DFT results

CaMgHg2As2 in P1, No. 1 was studied in MACE-MPA-0 (machine-learned potential) (remark: doubtful: the cell and its end members may not have kept one structure), where its alloy formation enthalpy from the C2/m parent compounds CaHgAs and MgHgAs equals 67.46 meV atom⁻¹.